Computed values

| formula | system | functional | remark | overall ΔE per removed atom [eV] |
|---|---|---|---|---|
| SnF4(001) | reaction Sn* + 4 F* + 3 Ga(NMe2)3(g) → Sn vacancy + SnF(NMe2)3(g) + 3 GaF(NMe2)2(g) at a top Sn atom (originally bonded to 6 F), 1.65 nm² cell | ωB97M-V//r²SCAN+rVV10 | r2SCAN+rVV10 missed its lab check on which materials etch | 3.59 |
| six-coordinated surface site of GaF3(01-12) | reaction Ga* + 3 F* + 3 C2H6(g) → Ga vacancy + Ga(C2H5)3(g) + 3 HF(g) at a top Ga atom (originally bonded to 6 F), cell area 2.01 nm² | r²SCAN+rVV10 | this method missed its lab check on which materials etch | 7.87 |
| six-coordinate site of α-AlF3(01-12) | reaction Al* + 3 F* + 2 CH3COOH(g) → Al vacancy + AlF(CH3COO)2(g) + 2 HF(g) at a top Al atom (originally bonded to 6 F), cell area 1.92 nm² | r²SCAN+rVV10 | this method missed its lab check on which materials etch | 5.31 |
| F-terminated m-ZrO2(-111) (18.0 F nm⁻²) | reaction Zr* + 4 F* + 3 H2(g) → Zr vacancy + ZrH3F(g) + 3 HF(g) at a top Zr atom (originally bonded to 6 F; already out on the surface, 6.4 Å from its lattice site), on a reconstructed surface, cell area 1.33 nm² | r²SCAN+rVV10 | this method missed its lab check on which materials etch; the surface has many rebuilt forms, and lower ones may exist; the surface is metastable, as it has a lower form | 9.63 |